compound  space group  case  theory  remark  result
ordered Na0.5Li0.5MgVO4  #38  -  rSCAN  doubtful: it includes the strain energy of another functional's geometry  energy relative to the composition-weighted average of LiMgVO4 and NaMgVO4 in their Cmcm forms 15.97 meV/atom
CoAl  -  (001) film, about 12 Å thick (on the ordered crystal's own axes)  DFT-PBEsol  -  net magnetization 0.2 μB/atom